Simulation summary

PBE predicts that monoclinic PbGe2SiO8 (C2) (-0.5% uniaxial strain along [100]) has a lattice parameter a of 7.050 Å, a cell length b of 7.105 Å, a unit cell dimension c of 7.776 Å, a mass density of 4.336 g cm⁻³, a mean nearest-neighbour distance of 1.751 Å and a minimum distance from Si to its nearest neighbors of 1.648 Å.
PBEsol gives tetragonal Zr3TiS8 (zirconium titanium sulfide) (I-42m) a mass density of 4.026 g cm⁻³, a mean nearest-neighbour distance of 2.430 Å, a lattice parameter a of 6.130 Å, a unit cell dimension c of 12.69 Å and an avg. 1NN shell distance (S site) of 2.486 Å.
CHGNet 0.3.0 (machine-learned potential) gives zinc-blende BN (-1.5% uniaxial strain along [111]) an E(ε) − E(0) of 2.451 meV/atom and a σ (uniaxial, tension positive) of -9.376 GPa.
PBEsol+D3(BJ) predicts that cubic Cs2AgAuCl6 (cesium silver gold chloride) (Fm-3m) (remark: doubtful: it includes the strain energy of another functional's geometry) has an enthalpy of formation of -1.2 eV/atom.
PBE0 gives GaBNP (P3m1) a calculated Eg^dir of 2.157 eV.
PBEsol predicts that trigonal Sn2SiGe3 (P3m1) (-1.5% biaxial strain in the (0001) plane) has a volume per atom of 25 Å³/atom.
r2SCAN predicts that Ti2CGa MAX phase (P63/mmc) has a density of states N(E) averaged over approximately EF ± 0.2 eV of 0.324 states/eV per atom.
PET-OMAD-S (machine-learned potential) predicts that monoclinic HfTiNb2Si4 (hafnium titanium niobium silicide) (Pm) has a volume per atom of 15 Å³/atom.